{"compound": "rhombohedral HgPb₃Se₃Te", "space_group": "R3m", "method": "PBEsol", "ΔE_f [eV per atom]": -0.37}
{"compound": "tetragonal titanium monoselenide (TiSe)", "space_group": "P4/mmm", "method": "v2-sregTM", "mean density of states in a window of roughly ±0.4 eV centred on E_F [states/eV per atom]": 0.604}